DFT results

Crystal	Case	Functional	Remark	Result
SiMe3Cl adsorbed on AlN(10-10), with one F on each top Al and one H on each top N	adsorbed as the whole molecule, 1.08 per square nanometre	ωB97M-V//r2SCAN+rVV10	not checked against measurements	ΔE_ads (negative means binding) -0.64 eV
AlH(CH3)2 adsorbed on θ-CuAl2(101) (Al/Cu-terminated)	-	rev-vdW-DF2	this method missed its lab check	binding energy to the surface (negative if bound) -1.37 eV; E_form (ref. Al(s), CH4(g), H2(g)) 0.42 eV
EtSH adsorbed on fluorinated hexagonal La2O3(0001), with 15.0 F per nm²	adsorbed as the whole molecule, 0.83 per square nanometre	HSE06-D3//r2SCAN+rVV10	not checked against measurements; one of several forms of this termination; the surface is metastable, as it has a lower form	ΔE_ads (negative means binding) -0.80 eV
Al(N(CH3)2)3 adsorbed on Al/Ni-terminated NiAl(110) precovered with 3.0 (EtCp) per nm²	lateral cell area: 1.64 nm²	r2SCAN+rVV10//rev-vdW-DF2	the same calculation in rev-vdW-DF2 missed its lab check on clean surfaces; it may split as it lands	binding energy to the surface (negative if bound) -0.90 eV
EtOH adsorbed on bare amorphous Al2O3	coverage 0.90 per nm², intact	RPBE-D3//r2SCAN+rVV10	not checked against measurements; one small patch, and a learned potential made the glass; at best metastable, as a reacted form is lower in r2SCAN+rVV10	ΔE_ads (negative means binding) -1.35 eV
ClF3* on bixbyite Y2O3(111) fluorinated with 3.1 bridging F per nm²	adsorbed as the whole molecule, 0.52 per square nanometre	rev-vdW-DF2//r2SCAN+rVV10	not checked against measurements; at best metastable, as a reacted form is lower in r2SCAN+rVV10	ΔE_ads (negative means binding) -2.06 eV
CO on MnP-type RhSi(011) (axes b < a < c), Si termination, precovered with 2.5 Cl per nm²	lateral cell area: 1.58 nm²	RPBE//rev-vdW-DF2	the same calculation in rev-vdW-DF2 missed its lab check on clean surfaces	binding energy to the surface (negative if bound) -0.84 eV; change in adsorption energy relative to the clean surface (positive = weaker binding) -0.03 eV
MoH2Cp2 adsorbed on Si-terminated tetragonal MoSi2(112) precovered with 4.8 I per nm²	lateral cell area: 1.65 nm²	rev-vdW-DF2	this method missed its lab check on clean surfaces; the surface itself rearranges; the layer rearranges into a higher form than its reference, and a lower one may exist	binding energy to the surface (negative if bound) -0.85 eV
H2O2 adsorbed on Rh(111) precovered with 2.5 Me-amd per nm²	1.57 nm² cell, Me-amd: N,N'-dimethylacetamidinate	rev-vdW-DF2	this method missed its lab check on clean surfaces	binding energy to the surface (negative if bound) -0.85 eV
SiH3Cl on CoSi(100) with mixed Co/Si termination and an iPr-amd precoverage of 1.3 per nm²	1.56 nm² cell, iPr-amd: N,N'-diisopropylacetamidinate	RPBE//rev-vdW-DF2	the same calculation in rev-vdW-DF2 missed its lab check on clean surfaces; it may split as it lands	binding energy to the surface (negative if bound) -0.42 eV
Cu(100) with adsorbed N2 and no other surface species or termination layer	adsorbed as the whole molecule, 0.99 per square nanometre	vdW-DF2	the same calculation in r2SCAN+rVV10 missed its lab check	ΔE_ads (negative means binding) -0.09 eV
CO on the α-quartz SiO2(10-10) surface with a vicinal silanol density of 7.6 per nm²	adsorbed as the whole molecule, 0.76 per square nanometre	rev-vdW-DF2//r2SCAN+rVV10	the same calculation in r2SCAN+rVV10 missed its lab check	ΔE_ads (negative means binding) -0.16 eV
CH3CHCH2/Ir(100) adsorption system	-	r2SCAN+rVV10//rev-vdW-DF2	the same calculation in rev-vdW-DF2 missed its lab check	binding energy to the surface (negative if bound) -1.95 eV; reaction energy of formation from gaseous CH4 and gaseous H2 1.22 eV
CO on clean InAs(110)	adsorbed as the whole molecule, 0.64 per square nanometre	rev-vdW-DF2//r2SCAN+rVV10	the same calculation in r2SCAN+rVV10 missed its lab check	ΔE_ads (negative means binding) -0.27 eV
NH-precovered Ru(0001) (7.9 NH per nm²) with adsorbed (CH3)3CNH2	lateral cell area: 1.02 nm²	rev-vdW-DF2	this method missed its lab check on clean surfaces; the layer rearranges into a higher form than its reference, and a lower one may exist	binding energy to the surface (negative if bound) -0.78 eV; change in adsorption energy relative to the clean surface (positive = weaker binding) 0.66 eV
pyridine on clean Ni(100)	adsorbed as the whole molecule, 1.04 per square nanometre	r2SCAN+rVV10	this method missed its lab check	ΔE_ads (negative means binding) -2.68 eV